ordered In0.5Ga0.5As(100) in P-4m2, No. 115, film thickness 6.2 Å by DFT (PBEsol) -> ionization potential (IP) 4.85 eV
TaPtCuZn in F-43m, No. 216 by r2SCAN+D3(BJ)-ATM+SOC (remark: doubtful: it includes the strain energy of another functional's geometry) -> heat of formation -0.33 eV per atom
Bi3SbTe2 in C2/c, (010) surface, 20.9 Å film by DFT (PBEsol) -> mean NN distance 3.056 angstrom, slab thickness between the outermost nuclei 18.96 angstrom, minimum distance between any two atoms 2.993 angstrom
Au15AgIn4 in P4/mmm, Sn substituting for In (site 2 of 2), 1 in 8 by DFT (PBEsol) -> lattice parameter a 4.170 angstrom, lattice constant c 20.42 angstrom, ⟨dNN⟩ (dopant site, 12-fold coordination) 2.953 angstrom, relative change in volume per atom 0.318 %
Sc4Cu4PO7 in Cm, No. 8, two dopants in close proximity by r2SCAN meta-GGA (remark: doubtful: the cells may differ in a second way, such as a distortion that only some of them made, so their differences needn't come from the stated change) -> defect–defect interaction energy (negative if attractive) -2.357 eV
Sc4Sb3Te in Cmmm, No. 65, Y atom occupying a Sc lattice site (Y(Sc)) (next to 5 Sb and 1 Te), 1-in-16 replacement by PET-OMat-S (machine-learned potential) -> energy of substitution -0.37 eV
LiCu2TaSe2S2 in P2, No. 3 by SevenNet-0 (machine-learned potential) -> transverse wave speed cT in a polycrystalline solid 1.573 km/s, Debye temperature from elastic constants 179.4 K
MnSi2(001) in I4/mmm, No. 139, film thickness 14.6 Å by LDA (VWN) -> D(E) averaged from about 0.2 eV below to about 0.2 eV above EF 0.912 states/eV per atom
Hf2ZrS3Se3 in P31m, sheet, 1 layer by r2SCAN+D3(BJ) -> heat of formation -1.64 eV per atom
Cs2IrCl4Br2 in I4/mmm by MACE-MPA-0 (machine-learned potential) -> heat of formation -1.30 eV per atom
1T-VS2 in P-3m1, Te substituting for V, 1 in 9 by rVV10 -> energy of substitution 3.35 eV
HfTiTaPd(110) in P4mm, No. 99, film thickness 9.1 Å by HSE06 hybrid DFT (remark: doubtful: it includes the strain energy of another functional's geometry) -> surface energy σ 2.06 J m-2